First-principles data

We ran TASK on model 2 of the a-SiO2/a-InGaZnO4 interface with a nearby oxygen vacancy (5.7 Å into the amorphous SiO2 from interface 1) (remark: one site in one model; shallow levels aren't counted) and found that its stable charge with the Fermi level at the VBM of amorphous InGaZnO4 is 2 e and its stable charge with the Fermi level at the CBM of amorphous InGaZnO4 is 0.00 e.